Computed values

- aqueous [Zn(C4H4O6)(OH)(H2O)3]⁻ ion, distorted trigonal bipyramidal, singlet, ligand bound by 1 carboxyl O, protonated at alcohol O ×2; ligand, in any protonation state: L-tartrate: ωB97M-V/SMD//B3LYP-D4 with no outer waters IAO partial charge of Zn 1.55 e, intrinsic atomic orbital charge on the L-tartrate ligand -1.74 e, mean IAO partial charge on the H₂O ligands 0.01 e, OH ligand charge (IAO) -0.83 e, intrinsic atomic orbital (IAO) charge of the most positive hydrogen 0.428 e
- aqueous-phase [Zn(H3SiO4)(OH)(H2O)4], octahedral, singlet, ligand bound by 1 O, protonated at O ×3; ligand, in any protonation state: silicate: ωB97M-V/SMD//B3LYP-D4 with no outer waters IAO partial charge of Zn 1.55 e, IAO charge on the H3SiO4 ligand -0.98 e, mean IAO partial charge on the H₂O ligands 0.04 e, OH ligand charge (IAO) -0.73 e, intrinsic atomic orbital (IAO) charge of the most positive hydrogen 0.427 e
- aqueous-phase [ZnCl(OH)(H2O)2], distorted tetrahedral, singlet: ωB97M-V/SMD//B3LYP-D4 with no outer waters IAO partial charge of Zn 1.51 e, partial charge of the coordinated chlorine atom in the intrinsic atomic orbital basis -0.81 e, mean IAO partial charge on the H₂O ligands 0.06 e, OH ligand charge (IAO) -0.83 e, intrinsic atomic orbital (IAO) charge of the most positive hydrogen 0.440 e
- aqueous [Zn(CHN4)(H2O)5]⁺ ion, octahedral, singlet, ligand bound by 1 ring N; ligand, in any protonation state: tetrazolate: ωB97M-V/SMD//B3LYP-D4 with no outer waters IAO partial charge of Zn 1.56 e, intrinsic atomic orbital charge on the tetrazolate ligand -0.83 e, mean IAO partial charge on the H₂O ligands 0.05 e, intrinsic atomic orbital (IAO) charge of the most positive hydrogen 0.434 e
- [Zn(N2H4)(H2O)5]²⁺(aq), octahedral, singlet, ligand bound by 1 amine N; ligand, in any protonation state: hydrazine: ωB97M-V/SMD//B3LYP-D4 with no outer waters IAO partial charge of Zn 1.56 e, IAO charge on the N2H4 ligand 0.17 e, mean IAO partial charge on the H₂O ligands 0.05 e, intrinsic atomic orbital (IAO) charge of the most positive hydrogen 0.435 e
- aqueous [Zn(CH3S)(H2O)4]⁺ ion, distorted trigonal bipyramidal, singlet, ligand bound by 1 thiol S; ligand, in any protonation state: methanethiolate: ωB97M-V/SMD//B3LYP-D4 with no outer waters IAO partial charge of Zn 1.47 e, intrinsic atomic orbital charge on the methanethiolate ligand -0.72 e, mean IAO partial charge on the H₂O ligands 0.06 e, intrinsic atomic orbital (IAO) charge of the most positive hydrogen 0.438 e
- [Zn(CH4N2O)(H2O)5]²⁺(aq), octahedral, singlet, ligand bound by 1 carbonyl O; ligand, in any protonation state: urea: ωB97M-V/SMD//B3LYP-D4 with no outer waters IAO partial charge of Zn 1.57 e, intrinsic atomic orbital charge on the urea ligand 0.07 e, mean IAO partial charge on the H₂O ligands 0.07 e, intrinsic atomic orbital (IAO) charge of the most positive hydrogen 0.436 e
- [ZnF4]²⁻ dianion in the aqueous phase, tetrahedral, singlet: ωB97M-V/SMD//B3LYP-D4 with no outer waters IAO partial charge of Zn 1.60 e, mean IAO charge of the coordinated fluorine atoms -0.90 e
- [ZnCl3(OH)]²⁻ dianion in the aqueous phase, tetrahedral, singlet: ωB97M-V/SMD//B3LYP-D4 with no outer waters IAO partial charge of Zn 1.43 e, mean IAO charge of the coordinated chlorine atoms -0.85 e, OH ligand charge (IAO) -0.87 e, intrinsic atomic orbital (IAO) charge of the most positive hydrogen 0.364 e
- aqueous [Zn(C2H3N4)(H2O)5]⁺, octahedral, singlet, ligand bound by 1 ring N; ligand, in any protonation state: 3-amino-1,2,4-triazole: ωB97M-V/SMD//B3LYP-D4 with no outer waters IAO partial charge of Zn 1.55 e, intrinsic atomic orbital charge on the 3-amino-1,2,4-triazole ligand -0.70 e, mean IAO partial charge on the H₂O ligands 0.03 e, intrinsic atomic orbital (IAO) charge of the most positive hydrogen 0.434 e
- aqueous [Zn(CN)(H2O)5]⁺ ion, octahedral, singlet, ligand bound by 1 C; ligand, in any protonation state: cyanide: ωB97M-V/SMD//B3LYP-D4 with no outer waters IAO partial charge of Zn 1.53 e, IAO charge on the CN ligand -0.82 e, mean IAO partial charge on the H₂O ligands 0.06 e, intrinsic atomic orbital (IAO) charge of the most positive hydrogen 0.432 e
- [Zn(C3H3NS)(H2O)5]²⁺(aq), octahedral, singlet, ligand bound by 1 ring N; ligand, in any protonation state: thiazole: ωB97M-V/SMD//B3LYP-D4 with no outer waters IAO partial charge of Zn 1.56 e, intrinsic atomic orbital charge on the thiazole ligand 0.10 e, mean IAO partial charge on the H₂O ligands 0.07 e, intrinsic atomic orbital (IAO) charge of the most positive hydrogen 0.434 e